{"compound": "InCaSi", "space_group": "P3m1, trigonal", "method": "r2SCAN", "formation energy [eV/atom]": -0.36}
{"compound": "CaNiO2", "space_group": "R-3m", "method": "r2SCAN", "formation energy [eV/atom]": -2.13}
{"compound": "AgNaSiS3", "space_group": "Cc, monoclinic", "method": "revTPSS", "formation energy [eV/atom]": -0.67}
{"compound": "Sc3TaO7", "space_group": "C2/m", "method": "r2SCAN", "formation energy [eV/atom]": -3.61}
{"compound": "Mg2Bi3Sb3O14", "space_group": "P1, triclinic", "method": "r2SCAN", "formation energy [eV/atom]": -1.79}
{"compound": "cinnabar-type HgSe", "space_group": "P3121, trigonal", "method": "HSEsol", "formation energy [eV/atom]": -0.28, "measured": "HgSe (F-43m): formation enthalpy = -10.4 kcal/mol (298 K)"}
{"compound": "Tl6PbBr8", "space_group": "R-3", "method": "r2SCAN+rVV10", "formation energy [eV/atom]": -0.95}
{"compound": "Ag2ZnSiTe4", "space_group": "I-4", "method": "HSE06", "formation energy [eV/atom]": -0.30}